DFT results

| Formula | Symmetry | Functional | Net magnetic moment [μB per atom] |
|---|---|---|---|
| Cl₆PbTh | R3̄ | PBE | 0.0 |
| Br₃Mo | P6₃/mcm | r2SCAN+U+rVV10 | 0.0 |
| CsKAg2Cl4 | I-4 | r2SCAN+rVV10 | 0.0 |
| cubic CaIn₂S₄ | - | r²SCAN | 0.0 |
| Cs₂F₅Pd | P4/mmm | HSE06 | 0.0 |
| CsPb2I5 | I4/mcm | r2SCAN+rVV10 | 0.0 |
| HLuSe | P6₃/mmc | HSEsol | 0.0 |
| As₄Be₃K₂Si | C222 | PBE | 0.0 |
| As₃BiMn₂Sr₂ | Imm2 | HSE06 | 0.0 |
| Co₂MgO₃ | C2/m | r2SCAN+U | 0.5 |
| AlCGdLu₂ | P4/mmm | r²SCAN | 0.0 |
| Cs2Rh2F13 | P-1 | r²SCAN | 0.0 |
| BaMgO2 | I-42d | HSEsol | 0.0 |
| SeOCl2 | P21 | r2SCAN+D4 | 0.0 |
| LiFeF3 | Fddd | r2SCAN+U | 0.0 |
| MnO₂Rb | Cmcm | r2SCAN+rVV10 | 0.0 |
| AlCdGaTe₄ | I4̄ | r2SCAN+rVV10 | 0.0 |
| WC-type CRe | - | r²SCAN | 0.0 |
| CoFeO₅V | Pnma | r2SCAN+U | 0.0 |
| MgPdF6 | R-3 | PBE | 0.0 |
| As₂MgMn₂ | P4̄m2 | r²SCAN | 0.0 |
| Au₂C₄CaN₄ | P2/m | r²SCAN | 0.0 |
| AsFe₂Se₃ | C2/m | r²SCAN | 0.0 |
| BrCu₂GdI₄ | I4/m | r2SCAN+rVV10 | 0.0 |